formula	symmetry	case	method	density of states within about 0.4 eV of the Fermi level [states/eV per atom]
monoclinic Pd₃YN₂I₂	Cc, no. 9	Te_I defect (3-fold site), 1 out of 8	GGA-PBE	0.424